Computed values

According to a mean-field microkinetic model on r²SCAN+rVV10//rev-vdW-DF2 (worse than guessing on published processes), cobalt thermal ALD on the Co(0001) surface by alternating CoH(PF$_3$)$_4$ and CH$_3$CH$_2$OH pulses (doses: 10 Pa for 2 s then 100 Pa for 10 s, with 5 s purges) (remark: this model missed its lab check; saturation is unsure, as dense layers rebuild the surface; no growth of Co, with solid Co2P favoured; that may be false, as this functional puts deposition too far uphill; deposition starts late, within 200 more cycles) has a net number of Co atoms deposited per unit area per cycle at 200 °C of 0.12 atoms/nm².
According to a mean-field microkinetic model on optB88-vdW//rev-vdW-DF2 (worse than guessing on published processes), CoSi$_2$-on-CoSi$_2$(111) thermal ALD (Si-terminated starting surface, Co$_2$(CO)$_8$ pulse, then SiH$_4$ pulse, then H$_2$ pulse) (doses: 10 Pa for 2 s then 100 Pa for 10 s then 100 Pa for 10 s, with 5 s purges) (remark: this model missed its lab check; growth from the precursor alone may be false; the model has no sink for the precursor's carbon, so any that stays limits growth; unlimited, CVD-like growth from an endless supply of gas, with solid C favoured) has a net number of Co atoms deposited per unit area per cycle at 400 °C of 65 atoms/nm² and a net number of Si atoms deposited per unit area per cycle at 400 °C of 130 atoms/nm².